[r²SCAN] AlReSc (space group Cmcm): ρ_calc = 8.33 g/cm3, energy above the convex hull of competing phases = 8 meV per atom, atomization energy per atom = 5.53 eV/atom, electronic density of states at the Fermi level N(EF) = 0.59 per eV per atom
[an optimally tuned hybrid (PBE-based)] MgTe (space group F-43m): tuned fraction of short-range exact exchange = 42.0 %, spatial spread of the Wannier orbital on which the hybrid functional is tuned = 2.84 Å²
[r²SCAN] ZnRbBr3 (space group P21): enthalpy of formation = -1.46 eV/atom
[r²SCAN] La2Ni4GaGe3 (space group P-4m2): enthalpy of formation = -0.69 eV/atom
[RPBE] Hf3ZrO (space group C2/m), (001) surface: adsorption energy of intact NH3 (RPBE) = -0.73 eV
[r²SCAN] Ti2Nb2SiC3 (space group P63/mmc), (10-10) surface: surface energy γ = 2.07 J/m^2
[HSE06, as a correction to r2SCAN+rVV10] ZnSiAsP(110) (space group I212121): HSE06 ionisation potential (IP) for the lowest-energy facet = 5.64 eV, electron affinity χ calculated with HSE06 = 3.85 eV
[r²SCAN] Nb3Ta2C4F (space group C2/m), non-spin-polarized: mean atomic volume = 11.8 Å^3/atom
[r²SCAN] Fe2WO6 (space group Pbcn): magnetic moment per atom = 0.00 μB per atom
[r2SCAN+rVV10] DyNd3(20-21) (space group P63/mmc): surface energy γ = 1.02 J/m^2
[r2SCAN+rVV10] delafossite silver indium oxide: magnetic moment per atom = 0.00 μB per atom
[DD-r2SCANH with spin-orbit coupling] CdAg2GeSe2S2 (space group C2): minimum direct energy gap less the fundamental gap with the dielectric-dependent hybrid DD-r²SCANH = 0.00 eV